Simulation summary

Compound  Space group  Case  Functional  Remark  Result
aqueous cleavage of the Si-C bond of Si(OH)2-CH2 in the ring Si(OH)2CH2(SiH2CH2) (a cluster model of SiC or SiCO) by F⁻  -  3 further explicit waters, etchant at 1 mol/L, associative path  PBE0-D3(BJ)/SMD//B3LYP-D4  this method missed its lab check; the change with temperature is unreliable  log10 of the Eyring rate per bond in s⁻¹ (80 °C, 1 mol/L of etchant) 0.2
HfZrO4  Pc  W on Hf's site next to interstitial H, polar orthorhombic phase, Hf and Zr in alternate (001) planes, charge -2, C1 symmetry, local vibrational mode: the 3rd highest of 3  HSE06 at r2SCAN's lattice  may lie within the host's longitudinal optical band  harmonic wavenumber 811 cm-1
ordered ZnSe0.25S0.75  No. 215  Fe substitutional on Zn, an ordered alloy  DD-RSH-CAM  -  distance from the Fe atom to its nearest neighbour, S (charge +1) 2.31 Å; displacement of the Fe atom from the lattice site (charge +1) 0.00 Å; distance from the Fe atom to its nearest neighbour, S (charge 0) 2.39 Å; displacement of the Fe atom from the lattice site (charge 0) 0.04 Å
bare Al(111)  -  Cl atom (bonded to Al of the surface) of the adsorbed product of the step WCl5 → WCl4* + Cl*, coverage 0.91 per nm²  PBEsol ΔSCF on r2SCAN+rVV10 geometries  its lab check passed, but had no case like this; the product may have lower forms  core-level Cl 2p3/2 binding energy (from the Fermi level, calibrated to one measured line) 198.11 eV
Ga-Zn-O in the amorphous phase (Ga:Zn at. ratio 1:2)  -  Zn atom (bonded to 4 O at 1.89 to 2.11 Å), defect-free, quenched sample 5  HSE06 on r2SCAN geometries  such values missed their lab check; a learned potential made the glass  quadrupole coupling C_Q of ⁶⁷Zn -25.4 MHz
wurtzite AlN(0001) thin-film capacitor with its top and bottom Pt(111) electrodes shorted together  -  8 cation planes thick, fcc Pt strained to fit the film, abrupt single-domain model, with 1 N removed and 1 O added for each outermost cation at its top interface, polarized toward the top interface  LDA on r2SCAN+rVV10 geometries  not checked against measurements; an electrode reconstructed  out-of-plane electric field in the film (negative if it opposes the polarization) -13.8 MV/cm
AlHCl2* on Al/Ru-terminated RuAl(110)  -  -  optB88-vdW//rev-vdW-DF2  the same calculation in rev-vdW-DF2 missed its lab check; some starts fell apart, so it may be short-lived  adsorption energy (negative if bound) -2.83 eV; formation energy (against Al(s), HCl(g) and H2(g)) -4.74 eV
rutile GeO2 (P42/mnm) with Cl on 2.08% of the O sites (1.5×10²¹ cm⁻³)  -  periodic array of neutral dopants, at the undoped r2SCAN lattice, no spin-orbit coupling  TASK on r2SCAN geometries  the same calculation in HSE06 missed its lab check  calculated change in the band gap (undoped host with as many electrons in jellium) -0.013 eV; rise of the absorption edge (undoped host with as many electrons in jellium) 1.449 eV; optical effective mass (undoped host with as many electrons in jellium) 0.499 m_e; unscreened plasma energy (undoped host with as many electrons in jellium) 2.03 eV
gallium antimonide-I  -  Na substitutional on Ga, charge -2, Na relaxed off the site, like an interstitial beside a vacancy, no free-carrier scattering, 1e20 defects/cm³  PBEsol (partly with r2SCAN force constants) + T-matrix and Boltzmann transport  the same calculation in r2SCAN missed its lab check on dopants that give free carriers; from a small supercell, whose images affect the defect strongly; the host's gap nearly or wholly closes in this functional  mean phonon-defect scattering rate from the mass change alone (0.5 THz) 0.010 ns⁻¹; mean phonon-defect scattering rate from the mass change alone (1 THz) 0.23 ns⁻¹; mean phonon-defect scattering rate from the mass change alone (1.5 THz) 3.7 ns⁻¹; mean phonon-defect scattering rate from the mass change alone (2 THz) 10 ns⁻¹; mean phonon-defect scattering rate from the mass change alone (3 THz) 1.6 ns⁻¹
aqueous conversion of [Cu(NO3)3(H2O)2]⁻ (square pyramidal, doublet, ligand bound by 3 O) to [Cu(NO3)3(H2O)]⁻ (octahedral, doublet, ligand bound by 5 O)  -  balanced by liquid water; ligand, in any protonation state: nitrate  r2SCAN-D4/SMD//B3LYP-D4 with no outer waters  not checked against measurements  standard Gibbs energy change at 25 °C 1.2 kJ/mol
clean CoSi2(111) surface with Si–Co–Si trilayer termination  -  Cl atom (bonded to Mo) of intact adsorbed MoOCl4, coverage 0.91 per nm²  r2SCAN ΔSCF on r2SCAN+rVV10 geometries  not checked against measurements; partly dissociated, with a bond stretched by over 18%; at best metastable, as a reacted form is lower  initial-state part of the Cl 2p3/2 shift (relative to Cl bonded to Mo in gaseous MoOCl4, after adding the adsorbate-free surface's work function) -0.89 eV
the gas-phase protolysis Al(CH3)(NH2)Cl + NH3 → Al(NH2)2Cl + CH4  -  -  r2SCAN-D4//ωB97X-D3(BJ)  -  reaction enthalpy at 298 K -86.3 kJ/mol